Calculated properties

| Formula | Space group | Case | Theory | Remark | Result | experiment |
|---|---|---|---|---|---|---|
| aluminum nitride | - | Ti_{Al}-H_{i} associate, net spin 0 μB at charge +2 and 1 μB at charge +1, in a metastable form at charge +1 | HISS | one charge is never the lowest (negative U); the pair isn't bound at some charges; such values missed their lab check | vertical emission energy for radiative electron capture at charge state +2 2.48 eV; vertical defect-to-conduction-band transition energy, initial charge +1 4.41 eV; vertical emission energy for radiative capture of a hole by the defect in charge state +1 2.21 eV; optical ionization energy (vertical) for hole detrapping from charge +2 4.14 eV | - |
| interstitial H near the interface of Si3N4 on GaN(1-100) | - | 1.3 Å into the amorphous Si3N4 from interface 2, bonded to 1 N at charge +1, bonded to 1 Si at charge -1, Fermi level at the VBM of GaN, against H2 molecules | HISS | one site in one model; not checked against measurements | E_f (q = -1) 4.78 eV | - |
| Ga7AlAs8 | F-43m, cubic | Au_{i}, an ordered alloy | DD-RSH-CAM | a lower state may be missing; this method missed its lab check | highest stable charge state 1 e; lowest stable charge state q -1 e | - |
| amorphous 1:1:2 indium-gallium-zinc oxide | - | 13 O atoms (those within 4 Å of the defect) at an O vacancy holding one H (charge +1; as H on metal; the missing O was bonded to 1 In and 2 Zn; nearest metals Zn at 1.9 Å, Zn at 1.9 Å, In at 2.8 Å, Ga at 3.2 Å and Ga at 3.4 Å) | r2SCAN meta-GGA | not checked against measurements; a learned potential made the glass; without the cell's charged background, about 0.2 eV higher per unit of positive charge | average defect-induced change in the initial-state O 1s binding energy of the same atoms 0.05 eV | - |
| amorphous In-Zn oxide (In:Zn = 5:1) | - | O atom (bonded to 4 In at 2.15 to 2.25 Å), defect-free, quenched sample 6 | r2SCAN meta-GGA | such values missed their lab check; a learned potential made the glass | C_Q (e²qQ/h) of ¹⁷O -1.65 MHz; EFG tensor asymmetry 0.83 | - |
| ligand-exchange pathway from PtCl2(CO)2 + Al(C2H5)3 to Pt(C2H5)Cl(CO)2 + Al(C2H5)2Cl in the gas phase | - | - | ωB97X-D3(BJ) | - | entropy of reaction at 298 K and 1 bar 6.7 J/(mol K); ΣZPE(products) − ΣZPE(reactants) 4.8 kJ/mol | - |
| Me3SiNMe2 on the clean GaSb(110) surface | - | coverage 0.63 per nm², intact | r²SCAN+rVV10 | - | min. d(N–Ga), adsorbate N to surface Ga 2.18 Å; maximum adsorption-induced Si–N bond length change 0.099 Å; maximum adsorption-induced C–N bond length change 0.036 Å; maximum adsorption-induced Si–C bond length change -0.022 Å | - |
| fluorinated (-111) facet of m-ZrO2 carrying 18.0 F per square nanometre | - | reaction ZrBr2* + F* + SiBr4(g) → ZrBr3* + SiFBr3(g) at a top Zr atom (originally bonded to 6 F; already out on the surface, 6.4 Å from its lattice site), in a rebuilt form of the surface, 1.33 nm² cell | RPBE//r²SCAN+rVV10 | not checked against measurements; the surface has many rebuilt forms, and lower ones may exist; the surface is metastable, as it has a lower form | reaction energy of ligand uptake -0.11 eV | - |
| (0001) face of beta-Si3N4 carrying 6.0 NH2 sites and 6.0 NH sites per nm² | - | band of the antisymmetric C-H stretch of CH2 bonded to C and Si (one mode per cell) at the reacting site after the step N-H* + Si(nPr)(OMe)3 → N-Si(nPr)(OMe)2* + MeOH, 1.5 nm² cell | rev-vdW-DF2 | the product may have lower forms | d_avg of the bonds involved in the stretching mode 1.108 Å | - |
| Ga-Zn-O in the amorphous phase (Ga:Zn at. ratio 5:1) | - | O atom (bonded to 3 Ga; 2.01 Å from the defect) at an O vacancy with one H 2.1 Å away (charge -1; as H on metal; the missing O was bonded to 3 Ga; the metals nearest to the vacant site are Ga at 1.5 Å, Ga at 1.6 Å, Ga at 2.1 Å, Ga at 3.2 Å and Zn at 3.3 Å) | r2SCAN meta-GGA | not checked against measurements; a learned potential made the glass; metals trap two of the electrons; without the cell's charged background, about 0.2 eV higher per unit of positive charge; with the core hole its sign may differ | initial-state O 1s core-level shift (CLS) from the mean O binding energy in the defect-free film -0.45 eV; O 1s binding energy shift without final-state effects, relative to the same atom in the absence of the defect 0.07 eV | - |
| the gas-phase ligand exchange SiH3OCH3 + BH3 → SiH4 + BH2OCH3 | - | - | ωB97M-V//ωB97X-D3(BJ) | not checked against measurements | enthalpic barrier at 298 K from infinitely separated reactants along the singlet reaction path -7.3 kJ/mol | - |
| gas-phase abstraction by atomic F from Ni(tmeda)Cl2, giving Ni(CH3N(CH2)CH2CH2N(CH3)CH3)Cl2 and HF | - | tmeda: tetramethylethylenediamine | PW6B95-D3(BJ)//ωB97X-D3(BJ) | the same calculation in ωB97M-V missed its lab check on transition metals' reaction enthalpies; spin-contaminated | reaction enthalpy ΔHr (298 K) -223.5 kJ/mol | - |
| heterostructure of monolayer GaS on polar monolayer CuGaP2Se6 | - | √3×√3 on 1×1 cells, rotated by 30°, the polar layer strained to fit, the polar layer's dipole towards GaS, which lies on its side with the Cu | HSE06 on r²SCAN+rVV10 geometries | not checked against measurements | calculated E_gap 1.99 eV | - |
| TiAl3 | I4/mmm | interstitial He, most stable site, He next to 1 Ti and 4 Al | r2SCAN meta-GGA | rough, from a coarse k-mesh | relaxation volume 7.3 Å³ | - |
| polar o-phase (Pca21) ZrO2 (001) film with 6 layers of metal ions and vacuum on both sides | - | polar axis c, 1×2 cell, with 2 × (OH⁻ added on the positive face and H⁺ added on the negative face), doped with 1 Mg for Zr and 1 O vacancy per 53 Å² cell, dopants in the outermost cation layer at the polarization's positive face | LDA on r²SCAN+rVV10 geometries | the same calculation in r2SCAN+rVV10 missed its lab check; the doped film is only metastable; includes a lasting rearrangement of the host; the doped film is only metastable with the dopants in the middle; includes a rearrangement of a face with the dopants in the middle | Mg segregation energy relative to the central layer of the film, negative for favorable segregation -0.162 eV per Mg | - |
| alpha-quartz germanium dioxide | P3121, trigonal | V_{O}, net spin 1 μB at charge +1 and 0 μB at charge 0, in a metastable form at charge +1 | DD-r²SCAN | one charge is never the lowest (negative U); such values missed their lab check | Franck–Condon shift dFC in charge state +1, from the geometry of charge state 0 1.43 eV; SHR in charge state +1, from the geometry of charge state 0 62; effective phonon energy ħΩ in charge state +1, along the +1/0 configuration coordinate 19 meV; Franck–Condon shift dFC in charge state 0, from the geometry of charge state +1 2.11 eV; SHR in charge state 0, from the geometry of charge state +1 59; effective phonon energy ħΩ in charge state 0, along the +1/0 configuration coordinate 32 meV | - |
| hydroxylated monoclinic HfO2(-111), with 2.3 terminal OH and 2.3 bridging OH per nm², after adding 3.1 HF per nm² | - | one impact of a neutral 25 eV Ar atom, incident along the normal, on a line that passes 0.31 Å from Hf 2.1 Å below the top and 1.68 Å from O 1.6 Å below the top, slab at 0 K, depths below the host's highest atom, negative above it | r²SCAN molecular dynamics | one trajectory, not a mean | projectile depth after 1.2 fs -2.31 Å; projectile depth after 7.1 fs -1.66 Å; projectile depth after 13 fs -1.01 Å; projectile depth after 18.9 fs -0.36 Å; projectile depth after 26.1 fs 0.35 Å; projectile depth after 30.1 fs 0.57 Å | - |
| bare Pt(111) | - | ordered monolayer of the carboxylic acid C12H22O2 (R-COOH → RCOO* + ½ H2, R = undec-10-enyl), 4.28 molecules per nm², 2 per cell | rev-vdW-DF2 | - | no. of gauche bonds in tails 0 per cell; mean number of adsorbate–substrate bonds 2 per molecule; mean molecule–substrate oxygen–platinum bond distance 2.12 Å | - |
| sapphire (alumina) | - | Ca_{Al}-Si_{Al} associate, charge -1, spin 1/2, about C1 symmetry, nucleus: Al with 6 O at 1.83 to 2.02 Å, 3.43 Å from the atom with the most spin | r²SCAN on HSE06 geometries | this charge is never the stable one; the isotropic part lacks core polarization | a_iso(²⁷Al) 30.3 MHz; axial part b of the aluminum-27 hyperfine interaction (A∥ = A_iso + 2b) 1.50 MHz | - |
| amorphous In-Ga-Zn oxide (In:Ga:Zn = 5:1:6) | - | In atom (with a share of the trapped electrons; neighbours O at 2.15, 2.17, 2.18, 2.22 and 2.29 Å; nearest metal In at 2.94 Å; 1.89 Å from the defect) at an O vacancy with one H 2.5 Å away (charge -1; as H on metal; the missing O was bonded to 2 In and 2 Zn; the metals nearest to the vacant site are In at 1.6 Å, In at 1.9 Å, In at 2.5 Å, Zn at 2.5 Å and Zn at 2.8 Å) | r2SCAN meta-GGA | not checked against measurements; a learned potential made the glass; it may ionize in a larger cell; metals trap two of the electrons, and in HSE06 such forms are almost never as stable as charge +1; includes a lasting rearrangement of the glass; without the cell's charged background, about 0.2 eV higher per unit of positive charge; with the core hole its sign may differ | initial-state In 1s core-level shift (CLS) from the mean In binding energy in the defect-free film -0.04 eV; In 1s binding energy shift without final-state effects, relative to the same atom in the absence of the defect 0.45 eV | - |
| regular O atom (as a self-trapping site) near the interface of amorphous HfO2 on amorphous InGaZn4O7 | - | 3.7 Å into the amorphous HfO2 from interface 1, at a site bonded to 2 Hf | HSE06 hybrid DFT | one site in one model; this method missed its lab check | Et − Ev (+2/0), a-InGaZn4O7 1.14 eV; energy from the +2/0 transition level up to the amorphous InGaZn4O7 CBM 1.34 eV; Et − Ev (+2/0), a-HfO2 0.95 eV; energy from the +2/0 transition level up to the amorphous HfO2 CBM 4.61 eV | - |
| alpha-quartz silica | - | Hf_{Si}-S_{O} associate, in its lowest form at each charge | HSE06 hybrid DFT | not checked against measurements | (+1/0) donor level above the valence band 2.02 eV; pressure derivative of the (+1/0) level position above the valence-band maximum 143 meV/GPa; rate of change with pressure of EC − ET for the (+1/0) level -38 meV/GPa | - |
| SiH2Cl2-adsorbed slab of hydroxylated tetragonal SrTiO3(001), SrO-ended, with 3.3/nm² OH bridging pairs of Sr and 3.3/nm² lattice OH | - | coverage 0.83 per nm², intact | r²SCAN+rVV10 | partly dissociated, with a bond stretched by over 18%; the real surface's reconstruction is left out; the surface is metastable, as it has a lower form; at best metastable, as a reacted form is lower in r2SCAN+rVV10; a bond of the surface opens | net charge of the adsorbed species by Bader partitioning -0.01 e; vacuum level shift ΔE_vac due to adsorption 1.86 eV | - |
| magnesium oxide | - | Al_{Mg}-Na_{Mg} associate, in its lowest form at each charge | HSE06 hybrid DFT | not checked against measurements | P_min (q = 0), lowest principal value of the elastic dipole tensor Pij (P > 0 for expansion) -0.6 eV; second-largest principal component of the elastic dipole tensor for charge state 0 (positive if the defect expands the lattice) 0.9 eV; largest eigenvalue of the defect force-dipole tensor at charge 0 (positive when the defect expands the lattice) 1.6 eV | - |
| amorphous In-Ga-Zn oxide (In:Ga:Zn = 3:1:2) | - | Zn atom (neighbours O at 1.91, 1.95 and 2.07 Å; H at 1.65 Å; nearest metal Zn at 2.72 Å; 1.65 Å from the defect) at an O vacancy with one H 2.8 Å away (charge -1; as H on metal; the missing O was bonded to 2 In, 1 Ga and 1 Zn; the metals nearest to the vacant site are In at 1.5 Å, In at 2.1 Å, Zn at 2.2 Å, Ga at 2.2 Å and Ga at 3.4 Å) | LAK on r²SCAN geometries | such values missed their lab check; a learned potential made the glass; metals trap two of the electrons, and in HSE06 such forms are almost never as stable as charge +1 | nuclear quadrupole coupling constant C_Q of ⁶⁷Zn 27.8 MHz; EFG tensor asymmetry 0.26 | - |
| single nickel adatom at an A-type step, with its square microfacet, on Ir(111) | - | - | RPBE | the same calculation in r2SCAN+rVV10 missed its lab check on metal adatoms; functionals disagree on its spin | E_ads at the step foot (vs. free atom, negative = bound) -4.445 eV | - |
| amorphous 1:3:6 indium-gallium-zinc oxide | - | Zn atom (bonded to 4 O; 2.71 Å from the defect) at an O vacancy (charge +2; the missing O was bonded to 1 Ga and 2 Zn; nearest metals Zn at 1.8 Å, Ga at 2.4 Å, Zn at 2.5 Å, Zn at 2.7 Å and Ga at 2.8 Å) | r2SCAN meta-GGA | not checked against measurements; a learned potential made the glass; includes a lasting rearrangement of the glass; without the cell's charged background, about 0.2 eV higher per unit of positive charge; with the core hole its sign may differ | initial-state Zn 1s core-level shift (CLS) from the mean Zn binding energy in the defect-free film 0.88 eV; Zn 1s binding energy shift without final-state effects, relative to the same atom in the absence of the defect 0.29 eV | - |
| the fourth transition state in the aqueous cleavage of the Si-N bond of SiF3-N(SiH3)2 (a cluster model of silicon nitride) by HF2⁻ | - | 6 further explicit waters, etchant at 1 mol/L, associative path; at this point: Si-N breaks | ωB97M-V/SMD//B3LYP-D4 | - | Wiberg bond index of the Si–N bond to the leaving group 0.03; IAO charge on the central Si atom 2.08 e; IAO-derived partial atomic charge on the N being displaced -1.18 e | - |
| HF-modified α-MoO3(010) (7.0 molecules/nm² adsorbed on the bare surface) | - | 1.29 nm² cell | RPBE//r²SCAN+rVV10 | a rebuilt layer, which a real surface needn't reach; the slab may be too thin | change in the vacuum level from the unmodified surface, with potentials aligned deep in the slab -0.49 eV | - |
| amorphous In-Ga-Zn oxide (In:Ga:Zn = 2:1:1) | - | Ga atom (bonded to 5 O; 3.81 Å from the defect) at an O vacancy holding one H (charge -1; as H on metal; the missing O was bonded to 1 In, 1 Ga and 1 Zn; nearest metals Zn at 1.5 Å, Ga at 1.8 Å, In at 2.0 Å, Ga at 2.7 Å and Zn at 3.5 Å) | LAK on r²SCAN geometries | such values missed their lab check; a learned potential made the glass; the structure isn't a minimum in HSE06; it may ionize in a larger cell; metals trap two of the electrons, and in HSE06 such forms are almost never as stable as charge +1 | ⁷¹Ga quadrupole coupling constant (C_Q) -8.6 MHz | - |
| silicon carbide | F-43m, cubic | under a constant hydrostatic tension of 2 GPa | GGA-PBEsol | - | a-axis length 4.373 Å | SiC (β (3C), F-43m) at ambient pressure: a = 3.073, c = 7.57 Å (hexagonal setting of cubic cell) |
| Ga2(C3H7S)6 in the solid state, C3H7S being SMILES CC(C)[S-] | - | molecular crystal, space group P-1, 1 formula unit per primitive cell, hypothetical packing copied from the Al analogue, an ordered model of a disordered crystal | rev-vdW-DF2 | this method missed its lab check on differences between like compounds; melting and decomposition are ignored; this method overstates metal-organics' vapor pressures, on average over tenfold; this functional's sublimation energies depend on the pseudopotentials | log10 VP (Pa, 25 °C) -5.9; log10 VP (Pa, 125 °C) 0.2; log10 VP (Pa, 175 °C) 2.3; log10 VP (Pa, 225 °C) 4.0; sublimation temperature at 1 Torr vapor pressure 443 K | - |